Calculated properties

## RhCu2 (P-3m1, trigonal), Fe on the Rh site (Fe_Rh), sublattice concentration 1/9
DFT (LDA) results
remark: doubtful
spin polarization around the Fermi energy: -6.40 %
total magnetization of the cell: 2.877 Bohr magnetons